Calculated properties

Al_4 on θ-TaN(0001) terminated by 1 ML NH at the next N sites; GGA-PBEsol (remark: an idealized termination; the same calculation in r2SCAN+rVV10 missed its lab check; reactions weren't searched for, so a lower one may exist); ΔE (surface-bond-breaking vs lowest-energy intact configuration) -2.22 eV
indium gallium zinc oxide InGaZnO4, lattice O atom given an initial recoil energy, layered Ga/Zn-ordered structure (b < a < c), 1 Ga + 3 In bonded neighbours, 182-atom box, T = 0 K, kick tilted about 3° from [-100], 28° off the nearest bond direction, miss distance 1.1 Å to the In atom 2.0 Å ahead; r2SCAN molecular dynamics (remark: may be off, as a trajectory didn't conserve energy well); maximum kinetic energy of any atom other than the PKA at a recoil energy of 20.6 eV 5.1 eV; maximum kinetic energy of any atom other than the PKA at a recoil energy of 22.6 eV 6.6 eV
monoclinic-phase HfO2(001) capacitor with Ti3AlC(001) electrodes, Al atom (bonded to 8 Ti at 2.63 to 2.84 Å and 1 Nb at 2.65 Å; bonded to the added Nb; 0.3 Å into the electrode from the electrode's outer plane) at Nb on Hf's site (2.2 Å into the monoclinic HfO2(001) from the electrode's outer plane) in a stack; r2SCAN ΔSCF (remark: atoms' shifts narrowly missed their lab check; one small model of the interface; the stack's own moments are left out; the frozen core made Al's shifts 12% off in test molecules); Al 2p BE shift vs. the mean BE inside the defect-free electrode -0.75 eV
tungsten carbide W2C (space group P-31m, #162), cadmium diffusion via vacancies, occupying the W lattice site, associated with a missing W atom; PBEsol on r2SCAN geometries (remark: not checked against measurements); Eb(solute–vacancy), with Eb > 0 for attraction 0.48 eV
an O vacancy with added H near the interface of amorphous HfO2 on amorphous Al2O3, 5.0 Å into the amorphous Al2O3 from interface 1; r²SCAN (remark: one site in one model; the glass itself may hold the carrier; the same calculation in HSE06 missed its lab check); (+1/-1) charge transition level above the VBM of amorphous HfO2 3.85 eV
dissociation of adsorbed SiH3N(CH3)2 into adsorbed SiH2N(CH3)2 and H on Co/Si-terminated CoSi(100) with 8.5 preadsorbed Cl atoms per nm², supercell area of 1.17 nm²; RPBE//rev-vdW-DF2 (remark: the surface itself rearranges; the layer rearranges into a higher form than its reference, and a lower one may exist; the reactant is unbound in this method, so this means little); activation barrier relative to the adsorbed reactant 1.63 eV
amorphous LaAlO3, reaction Al-O + H2 → Al-H + H-O of one molecule with one Al-O bond, at one 1.76 Å bond picked for a low transition state, with the attacked Al bonded to 4 O, and the leaving O to 1 Al and 3 La at angles of 84°, 123° and 131° to the bond, in the product; r2SCAN+rVV10 (remark: a learned potential made the glass; other bonds change too; the attacked bond doesn't fully break); separation between the Al under attack and the departing O 1.86 Å; internuclear distance r between the target aluminum and the molecule's hydrogen atom that attacks it 1.85 Å; distance of the transferred hydrogen from the incoming molecule's attacking hydrogen 2.64 Å; interatomic distance between the departing O and the migrating H 1.01 Å
wurtzite BeO, complex formed by boron incorporated on the beryllium sublattice and fluorine incorporated on the oxygen sublattice, energetically preferred configuration in each charge state; HSE (remark: not checked against measurements); transition level ε(+/0) measured from the VBM 6.17 eV; dε(+1/0)/dP, referenced to the VBM 14 meV/GPa; d(EC − ET)/dp, +1/0 level 36 meV/GPa
gas-phase silylation Ru(C2H5)Cp(CO)2 + SiH2Cl2 → Ru(SiHCl2)Cp(CO)2 + C2H6; transition-state theory with Eckart tunneling on ωB97M-V//ωB97X-D3(BJ) (remark: not checked against measurements; part of the path wasn't followed, so the barrier may be higher; a lower saddle may exist); decadic logarithm of the fraction of reactive collisions in the infinite-pressure limit at 100 °C -28.4; decadic logarithm of the fraction of reactive collisions in the infinite-pressure limit at 200 °C -23.7; decadic logarithm of the fraction of reactive collisions in the infinite-pressure limit at 300 °C -20.6; decadic logarithm of the fraction of reactive collisions in the infinite-pressure limit at 400 °C -18.5
aqueous [TeO(C2H5NO2)(OH)2], seesaw, singlet, ligand bound by 1 carboxyl O, protonated at amine N; ligand, in any protonation state: glycinate; ωB97M-V/SMD//B3LYP-D4 with no outer waters; Te-O(carboxyl) bond order (Wiberg) 0.17; Wiberg bond index (WBI) of the Te–oxo bond 1.06; WBI_min(Te–OH) 0.68; Te–OH Wiberg bond order (highest value) 0.70
clean Cu(100), band of the antisymmetric deformation of CH3 bonded to N (3 modes per cell) at the reacting site after the step SiMe3(NMe2) → SiMe3* + NMe2*, 1.0 nm² surface cell; rev-vdW-DF2 (remark: such values missed their lab check in r2SCAN+rVV10; the product may have lower forms); ω_harm (intensity-weighted mean) 1436 cm⁻¹
NH/Rh(100); rev-vdW-DF2; d(N_ads–Rh_surf), shortest 2.12 Å; N–H bond length in the adsorbate 1.03 Å
TiSi2(001) (Strukturbericht C54, clean surface), surface Ti atom (bonded to 8 Si, and to F of the adsorbate; level with the adsorbate-free surface's top heavy atom) beside intact adsorbed CH3F, coverage = 0.64/nm2; r2SCAN ΔSCF on r2SCAN+rVV10 geometries (remark: its lab check passed, but had no case like this; the thin slab distorts; the surface is metastable, as it has a lower form; its calibration, in a metal, may not carry over); Ti 2p3/2 BE (vs. EF, one-point calibration to experiment) 453.99 eV
In atom dissolved interstitially in amorphous Ru50Zr50, largest-void insertion with ionic relaxation, mean of the per-site values; RPBE on r2SCAN geometries (remark: not checked against measurements; a learned potential made the glass; a lower path may be missing; some hops end in hardly any well); E_sol at the saddle point of the easiest hop, referenced to bulk In 1.72 eV
corundum (Al2O3), palladium incorporated on the aluminum sublattice, charge 0, spin 1/2, about C1 symmetry, nucleus: O with 3 Al at 1.80 to 1.92 Å and 1 Pd at 2.10 Å, 2.1 Å from the atom with the most spin; HSE; smallest-magnitude principal value of the ¹⁷O hyperfine tensor -57.1 MHz; principal component of A(¹⁷O) with the second-largest magnitude -57.3 MHz; principal component of A(¹⁷O) with the largest absolute value -129 MHz; core contribution to the ¹⁷O Fermi contact term 19.0 MHz
single Sn atom adsorbed at an A-type, square-microfaceted step of Ir(111); transition-state theory on RPBE with r2SCAN+rVV10's prefactor (remark: the same calculation in r2SCAN+rVV10 missed its lab check on barriers); hop-over (roll-over) step-descent rate per path at 25 °C 1.7e+10 s⁻¹; hop-over (roll-over) step-descent rate per path at 100 °C 4.1e+10 s⁻¹
4H-SiC (space group P63mc, #186), complex formed by a silicon-on-carbon antisite defect and titanium incorporated on the silicon sublattice, 4H polytype, charge +1, spin 1/2, on the quasi-cubic site of C and the quasi-cubic site of Si, about C3v symmetry, nucleus: Ti with 4 C at 1.97 to 2.16 Å and 4 Si at 2.49 to 2.57 Å, part of the defect, 2.49 Å from the atom with the most spin; HSE (remark: not checked against measurements); ⁴⁷Ti quadrupolar coupling constant 25.7 MHz; EFG asymmetry parameter η 0.00
SiH2Cl2 adsorbed on fluorinated rutile GeO2(110), with 5.6 terminal F and 5.6 bridging F per nm², coverage 0.93 per nm², intact; RPBE-D3//r2SCAN+rVV10 (remark: not checked against measurements; depends on the slab's thickness; at best metastable, as a reacted form is lower in r2SCAN+rVV10); adsorption energy (negative if bound) -0.30 eV
gas-phase ion-pair formation e⁻ + FeCpMe(CO)2 → FeMe(CO)2⁺ + Cp⁻ + e⁻; B2GP-PLYP-D3(BJ)//ωB97X-D3(BJ) (remark: not checked against measurements; a ground state's spin is unsure); thermochemical threshold at 0 K 9.95 eV
gaseous ZnCl2(C2H4), name: dichloro(ethylene)zinc; G0W0@ωB97X-D3(BJ)//ωB97X-D3(BJ) (remark: not checked against measurements); ionization energy of occupied level 2, counted from the highest, degenerate levels grouped 11.2 eV; ionization energy of occupied level 3, counted from the highest, degenerate levels grouped 11.6 eV; ionization energy of occupied level 4, counted from the highest, degenerate levels grouped 12.2 eV; ionization energy of occupied level 5, counted from the highest, degenerate levels grouped 12.3 eV; ionization energy of occupied level 6, counted from the highest, degenerate levels grouped 13.8 eV; ionization energy of occupied level 7, counted from the highest, degenerate levels grouped 14.5 eV
m-ZrO2(-111) surface, modified from bare by replacing O with 2 Cl (3.0 nm⁻²), recoil ejection of ZrCl from the surface, E_kick = 21.91 eV away from the surface along its normal, on ZrCl as a whole incl. bridging ligands, single run, 4 Zr-O, 1 Zr-Cl and 1 Cl-Zr anchoring bonds, Zr 2.35 Å below the topmost atom, 1.33 nm² cell, 0 K, fragment tracked as kicked atoms with attached ligands, dissociated ones removed; r2SCAN molecular dynamics; elevation gain of the departing fragment at 89.89 fs 3.54 Å; elevation gain of the departing fragment at 112.39 fs 4.01 Å; elevation gain of the departing fragment at 136.26 fs 4.50 Å; elevation gain of the departing fragment at 173.95 fs 5.02 Å; elevation gain of the departing fragment at 224.61 fs 5.51 Å; elevation gain of the departing fragment at 302.43 fs 6.01 Å
reaction AlH3* + NiCl2* → AlH3Cl* + NiCl* on the Al-terminated NiAl(100) surface; rev-vdW-DF2; stretched Ni-Cl bond length in the TS geometry (bond breaking) 3.10 Å; forming Al-Cl bond distance at the TS 3.71 Å; magnitude of the imaginary frequency at the transition state in the rigid-slab approximation 74 cm⁻¹; Q_ads^TS (Bader, net) -3.70 e; E_ZPE(TS) − E_ZPE(IS) -0.02 eV
non-crystalline In–Ga–Zn oxide with [In]:[Ga]:[Zn] = 3:1:2, O atom (bonded to 2 In and 2 Zn; 2.91 Å from the defect) at an O vacancy with one H 4.4 Å away (charge -1; as H on metal; the missing O was bonded to 3 In; the metals nearest to the vacant site are In at 1.5 Å, In at 2.2 Å, Ga at 2.5 Å, In at 2.7 Å and In at 3.5 Å); LAK on r2SCAN geometries (remark: such values missed their lab check; a learned potential made the glass; it may ionize in a larger cell; metals trap two of the electrons, and in HSE06 such forms are almost never as stable as charge +1; includes a lasting rearrangement of the glass); ¹⁷O quadrupolar coupling constant C_Q -1.98 MHz
gallium antimonide GaSb (space group F-43m, #216), lattice Sb atom given an initial recoil energy, E_PKA = 15.7 eV, one run, T = 0 K, 144 atoms, CN = 4 (Ga), initial velocity along [0.17 -1 0.01], 48° off the PKA→bonded neighbor vector, impact parameter b = 1.8 Å to Ga 4.8 Å ahead; r2SCAN molecular dynamics; recoil atom displacement after 78.28 fs 3.03 Å; recoil atom displacement after 120.02 fs 3.86 Å; recoil atom displacement after 172.52 fs 4.11 Å; recoil atom displacement after 255.02 fs 4.34 Å; recoil atom displacement after 382.52 fs 4.32 Å; recoil atom displacement after 577.52 fs 3.35 Å